DFT results

PBEsol ΔSCF on r2SCAN+rVV10 geometries predicts that a Cl atom (in BCl2; bonded to B, and to Cu of the surface) of the adsorbed product of the step BCl3 → BCl2* + Cl* on uncovered (111) face of copper (1.14 nm⁻² coverage) (remark: its lab check passed, but had no case like this; the product may have lower forms) has a Cl 2p3/2 core-level binding energy (CLBE, Fermi-level reference, aligned to one measured peak) of 199.10 eV.